First-principles data

Task: estimate the r2SCAN result for G-phase Ta6Co16Ge7.
Answer: EFG tensor eigenvalue Vzz for Ta 5.88 ×10²¹ V/m², EFG asymmetry (Ta) 0.00, size of the Ta NMR quadrupolar coupling CQ 451 MHz and Ta NQR frequency ν_NQR (highest line) 96.7 MHz

Task: estimate the r2SCAN result for Ti3TeO8 (space group P1, No. 1).
Answer: EFG tensor eigenvalue Vzz for Te -46.0 ×10²¹ V/m² and EFG asymmetry (Te) 0.07

Q: What does r2SCAN give for CrAg7 (space group Fm-3m, No. 225)?
A: The EFG tensor eigenvalue Vzz for Cr is 0.00 ×10²¹ V/m².

Task: estimate the r2SCAN+rVV10 result for Ba4Bi2N (space group I4/mmm, No. 139).
Answer: EFG tensor eigenvalue Vzz for Bi -10.2 ×10²¹ V/m², EFG asymmetry (Bi) 0.00, size of the Bi NMR quadrupolar coupling CQ 105 MHz, Bi NQR frequency ν_NQR (highest line) 17.4 MHz, EFG tensor eigenvalue Vzz for N -0.51 ×10²¹ V/m² and EFG asymmetry (N) 0.00

Task: estimate the r2SCAN+U result for PrNiO3 (space group R-3c, No. 167).
Answer: EFG tensor eigenvalue Vzz for Ni -0.43 ×10²¹ V/m², EFG asymmetry (Ni) 0.00, size of the Ni NMR quadrupolar coupling CQ 1.69 MHz, Ni NQR frequency ν_NQR (highest line) 0.843 MHz, EFG tensor eigenvalue Vzz for O 11.3 ×10²¹ V/m² and EFG asymmetry (O) 0.04

Task: estimate the r2SCAN+rVV10 result for K2CuAuBr6 (space group I4/mmm).
Answer: EFG tensor eigenvalue Vzz for K 0.149 ×10²¹ V/m², EFG asymmetry (K) 0.00, size of the K NMR quadrupolar coupling CQ 0.217 MHz, K NQR frequency ν_NQR (highest line) 0.108 MHz, EFG tensor eigenvalue Vzz for Cu -4.60 ×10²¹ V/m² and EFG asymmetry (Cu) 0.00

Q: What does r2SCAN give for Li2UV2S6 (space group C2/m)?
A: The EFG tensor eigenvalue Vzz for Li is -0.016 ×10²¹ V/m², the EFG asymmetry (Li) is 0.41, the size of the Li NMR quadrupolar coupling CQ is 0.015 MHz, the Li NQR frequency ν_NQR (highest line) is 0.008 MHz, the EFG tensor eigenvalue Vzz for V is -3.29 ×10²¹ V/m² and the EFG asymmetry (V) is 0.77.

Q: What does r2SCAN+rVV10 give for Cs2PbCu2Cl6 (space group C2/m)?
A: The EFG tensor eigenvalue Vzz for Cs is 0.82 ×10²¹ V/m², the EFG asymmetry (Cs) is 0.73, the size of the Cs NMR quadrupolar coupling CQ is 0.068 MHz, the Cs NQR frequency ν_NQR (highest line) is 0.014 MHz, the EFG tensor eigenvalue Vzz for Pb is -5.45 ×10²¹ V/m² and the EFG asymmetry (Pb) is 0.51.